Simulation summary

When a free-standing 2D crystal of Sn2MgO3 (uniaxial Δa/a_0 = +4%, with a the shortest lattice vector) is calculated with GGA-PBE, the theoretical minimum vertical band gap is 2.485 eV. When CdZn2S2Te (space group Imm2) (on the lattice of MgZn2S2Te) is calculated with HSE06@PBE, the theoretical minimum vertical band gap is 1.497 eV. We ran HSE06@PBE on MoWSe3Te (space group P3m1, No. 156) (-2.25% strain applied along the [1-100] axis) and found that its theoretical minimum vertical band gap is 1.726 eV. Measurements on SrO (Fm-3m) find a smallest direct gap of 5.79 eV (NaCl structure, 2 K, at X). When rock-salt SrO (space group Fm-3m, No. 225) is calculated with HSE06, the theoretical minimum vertical band gap is 4.888 eV. We ran PBE+D3(BJ) on InNaCl4 (space group R-3m, No. 166) (P = 4.5 GPa) and found that its theoretical minimum vertical band gap is 2.533 eV. When a sheet of SnSSe (+2.4% uniaxial strain along a shortest lattice vector) is calculated with HSE06@PBE, the theoretical minimum vertical band gap is 2.149 eV. When GaB2N2P (space group P3m1, No. 156) (P = 5 GPa) is calculated with PW91, the theoretical minimum vertical band gap is 1.474 eV. Experimentally, La2O3 (C-form, Ia-3) has an optical gap of 5.6 eV (film, onset of strong absorption, UV absorption edge). We ran GW (G₀W₀@PBE) on hexagonal La2O3 (space group P-3m1, No. 164) ((0001) in-plane biaxial strain of +3%, no out-of-plane cell relaxation) and found that its theoretical minimum vertical band gap is 5.305 eV.